Computed values

gaseous ZnEt(OtBu), name: (tert-butoxo)(ethyl)zinc by ωB97M-V//ωB97X-D3(BJ) (remark: not checked against measurements; the ion is at best metastable) => adiabatic EA -0.14 eV, vertical detachment energy (VDE) of the anion 0.79 eV
Ru-atom interstitial in amorphous SiCN:H film material with hydrogen concentration of 39 at.%, charge state q = 0, lowest-energy site per supercell, averaged over supercells by DFT-r2SCAN (remark: this method missed its lab check; the glass is a bond-switching model) => dNN of Ru 1.60 Å
gaseous SF4, name: sulfur tetrafluoride by ωB97M-V//ωB97X-D3(BJ) => F 2p component of the MO emptied upon vertical ionization 59 %, S 3p component of the MO emptied upon vertical ionization 19 %, S 3s component of the MO emptied upon vertical ionization 19 %, hole-orbital RMS radius (vertical ionisation) 1.6 Å
gas-phase ion-pair formation e⁻ + GeMe3(CH2tBu) → GeMe2(CH2tBu)⁺ + CH3⁻ + e⁻ by B2GP-PLYP-D3(BJ)//ωB97X-D3(BJ) (remark: not checked against measurements) => Eth (thermochemical, 0 K) 9.39 eV
pristine Mo(110), reaction MoO2Br2 → MoBr* + O* + O* + Br* (in which further bonds part too), supercell area 1.12 nm², p_gas = 10 Pa by transition-state theory on rev-vdW-DF2//r2SCAN+rVV10 (remark: this method missed its lab check on sticking probabilities; an upper limit; no saddle was found; other bonds change too; the adsorbed molecule has a nearly broken bond) => log₁₀ of the net reaction rate per surface site (s⁻¹) at 150 °C, side reactions ignored 4.2, log₁₀ of the net reaction rate per surface site (s⁻¹) at 250 °C, side reactions ignored 4.1, log₁₀ of the net reaction rate per surface site (s⁻¹) at 350 °C, side reactions ignored 4.1, log₁₀ of the net reaction rate per surface site (s⁻¹) at 450 °C, side reactions ignored 4.1
Si(100)-(2×1) surface with every surface dimer terminated by one Cl per atom, etch step (*Si)GeCl3 + Cl(g) → *Si• + GeCl4(g) (Cl• breaking the last Ge-Si back bond, from the Ge side; once the site has reacted with 2 Cl2; Ge in place of the reacting Si atom), in-plane supercell area: 1.18 nm2 by transition-state theory on HSE06-D3(BJ)//r2SCAN+rVV10 with a CCSD(T) cluster correction (remark: this method missed its lab check on barriers; a lower path may exist; includes the strain of a crowded layer; semilocal DFT tends to lower or remove radicals' barriers; without the halogen atom's spin-orbit coupling) => log10 of the pseudo-first-order rate constant in s⁻¹ per free site, from the gas at 1 Torr and 25 °C -3.4, log10 of the pseudo-first-order rate constant in s⁻¹ per free site, from the gas at 1 Torr and 250 °C -0.1, log10 of the pseudo-first-order rate constant in s⁻¹ per free site, from the gas at 1 Torr and 600 °C 1.7
chlorine transfer to the surface (SiH₂Cl₂* → SiH₂Cl* + Cl*) on Si-terminated C54-TiSi₂(111) with an initial Br adatom density of 8.8 nm⁻², periodic surface cell of 1.36 square nanometres by harmonic transition-state theory on r2SCAN+rVV10//rev-vdW-DF2 (remark: the same calculation in rev-vdW-DF2 missed its lab check on clean surfaces' barriers; the surface itself rearranges; an adsorbed state may be short-lived; the layer has a lower arrangement that the search missed; counts from the reactant's rearranged layer; the top may be too high, as its layer is in a higher form than the reactant's; the search may have missed a lower arrangement of the layer; may include a further rebuilding of the surface; the layer is metastable; only an estimate, as no saddle converged) => base-10 logarithm of the per-site reverse rate constant in s⁻¹ at 300 °C and unit coverages -8.6
a-In–Ga–Zn–O with cation ratio In:Ga:Zn = 1:2:1, O atom (bonded to 1 In, 1 Ga and 1 Zn at 1.87 to 2.20 Å), quenched structure 1, no defects by LAK on r2SCAN geometries (remark: such values missed their lab check; a learned potential made the glass) => ¹⁷O quadrupolar coupling constant C_Q 4.21 MHz
gas-phase reaction SbCl3(NCMe) → SbCl3 + MeCN, NCMe: acetonitrile by PBE0-D3(BJ) (remark: not checked against measurements; a ligand is only loosely held) => ΔH_diss(298 K) of the bond 30.0 kJ mol⁻¹, ΔS of reaction at T = 298 K and p = 1 bar 117 J/(mol K)
wurtzite beryllium oxide, Hᵢ, energetically preferred configuration in each charge state by DFT-r2SCAN (remark: not checked against measurements) => P_min (q = -1, EF at VBM), lowest principal value of the elastic dipole tensor Pij (P > 0 for expansion) 8.2 eV, intermediate principal value of the force dipole tensor (elastic dipole, positive for dilation of the crystal) in the -1 charge state, EF at the valence band top 9.9 eV, largest principal elastic dipole component, q = -1, Fermi level referenced to and set at the VBM (positive sign for lattice dilation) 9.9 eV
gaseous BMe2(OCH2CF3), name: dimethyl(2,2,2-trifluoroethoxy)borane by ωB97M-V//ωB97X-D3(BJ) => positive-ion energy change on relaxing from the neutral's geometry -0.82 eV
hydrogen atom adsorbed on the clean (111) facet of Cu₂O, surface concentration 0.81E14 cm-2 by r2SCAN+rVV10 (remark: distant slab atoms move, so it may depend on the cell's size; the surface is metastable, as it has a lower form) => shortest bond from adsorbate H to surface Cu 1.51 Å
bare p(2×2)-reconstructed Si₀.₅Ge₀.₅(100) surface with buckled dimers, recoil ejection of Si from the surface, kick along the outward normal to the Si atom, which has 2 Si-Ge and 1 Si-Si bonds to the surface and lies 0.90 Å below the highest atom, 1.22 nm² cell at 0 K by DFT-r2SCAN (remark: Bader's method divides the host's own bonds unreliably) => initial Bader charge of the Si recoil atom 0.03 e, mean partial charge from Bader analysis on the germanium attached to it before momentum transfer -0.04 e, mean partial charge from Bader analysis on the silicon attached to it before momentum transfer 0.08 e
ZnO (space group P63mc) doped with 1.2×10²¹ cm⁻³ Ca (2.78% of the Zn sublattice), periodically doped with neutral impurities, r2SCAN cell parameters from before doping, excluding SOC by HSE06 on r2SCAN geometries (remark: not checked against measurements) => number of free carriers per dopant atom in the host bands 0.00, calculated undoped band-gap energy Eg0 2.514 eV, calculated occupied–unoccupied gap of the doped cell on the sampled k-grid 2.600 eV
aqueous-phase [Ru(C₂H₃O₂)(H₂O)₅]+, octahedral, singlet, ligand bound by 1 carboxyl O; ligand, in any protonation state: acetate by ωB97M-V/SMD//B3LYP-D4 with no outer waters => HOMO energy -8.064 eV, lowest unoccupied MO energy (orbital may be spatially diffuse) 0.482 eV, ΔG_solv (implicit solvent) -321.0 kJ mol⁻¹, dipole moment in the center-of-mass frame 9.77 D
gaseous TaCl3Br, name: bromotrichlorotantalum by CCSD(T)//ωB97X-D3(BJ) (remark: not checked against measurements; a ground state's spin is unsure) => adiabatic EA 1.91 eV, vertical detachment energy (VDE) of the anion 2.25 eV
Al₇ScN₈ (Cm, monoclinic), Ni_Sc, alloy with an ordered atomic arrangement by DFT-HSE06 (remark: this method missed its lab check on levels) => zero-phonon line (ZPL) for electron capture at q = 0 2.91 eV, reorganization energy for electron capture by the q = 0 defect 0.69 eV, mean phonon energy Eph for capture of an electron by the 0 charge state 90 meV, lower bound on the HR factor for electron capture at charge 0 7.6, classical barrier height Eb for radiationless electron capture at defect charge 0 1.79 eV, photoluminescence peak energy for radiative recombination of a conduction-band electron with the defect in charge state 0 2.22 eV
gas-phase dissociative electron attachment e⁻ + PH2(OiPr) → PH2⁻ + OiPr by B2GP-PLYP-D3(BJ)//ωB97X-D3(BJ) (remark: not checked against measurements) => Eth (thermochemical, 0 K) 2.28 eV
the gas-phase dissociative electron attachment e⁻ + Ta(O)Me2 → Ta(O)Me + CH3⁻ by CCSD(T)//ωB97X-D3(BJ) (remark: not checked against measurements) => Eth (thermochemical, 0 K) 3.23 eV
Σ59 (7-13)[11-2] symmetric tilt grain boundary in rock-salt ZrN by RPBE (remark: not checked against measurements) => grain-boundary energy, γGB 2.012 J/m²
isolated Mo adatom on Cu(100) with 25% Sb in the top layer by DFT-PBEsol (remark: the same calculation in r2SCAN+rVV10 missed its lab check on metal adatoms; the adatom is metastable, as it's lower once it enters or rearranges the surface; the added element's arrangement is assumed) => adsorption energy relative to the free atom (negative = bound) -2.781 eV
amorphous InGaZnO4 with 6.9 OH per nm², reaction [C6H5N]H* + Hf(NMe2)4 → [C6H5N]Hf(NMe2)3* + HNMe2 (Hf(NMe2)4 = tetrakis(dimethylamido)hafnium) at a full inhibitor layer of aniline (bound by aniline + OH* → C6H6N* + H2O; 4.3 per nm²), 1.16 nm² cell, gas at 10 Pa by transition-state theory on rev-vdW-DF2//r2SCAN+rVV10 (remark: not checked against measurements; a higher saddle may lie on the way; from a constrained structure, not a true saddle; one patch of a glass that a learned potential made; the slab has a lower form; with estimated vibrations) => Arrhenius activation energy Ea with the adsorbed state as initial state, T = 250 °C 3.16 eV, log10 k_fwd (k_fwd in s⁻¹, adsorbed reactant) at 250 °C -20.8, log10 γ (γ = reaction probability per collision) at 250 °C -34.3
the aqueous cleavage of the Si-N bond of Si(OH)3-N(SiH3)2 (a cluster model of silicon nitride) by H2PO4⁻, 3 further explicit waters, etchant at 1 mol/L, associative path by ωB97M-V/C-PCM//B3LYP-D4 (remark: this method missed its lab check) => ΔG(separated reactants → product complex) at 25 °C -21.0 kJ mol⁻¹
Al(iPr-amd)(CH₃)* → Al(CH₃)* + iPr-amd* on Al/Co-terminated CoAl(110), iPr-amd: N,N'-diisopropylacetamidinate by r2SCAN+rVV10//rev-vdW-DF2 (remark: the same calculation in rev-vdW-DF2 missed its lab check; the slab's lower magnetic state isn't used) => intrinsic activation energy of the surface step, from the adsorbed reactant 0.31 eV